Simulation summary

With DD-r²SCANH with spin-orbit coupling, we obtain for cubic spinel zinc indium sulfide an excess of the least direct gap over the band gap by DD-r2SCANH of 0.10 eV.
With HSE06, we obtain for Na5H5B6O14 [P-1] a calculated band gap of 6.0 eV.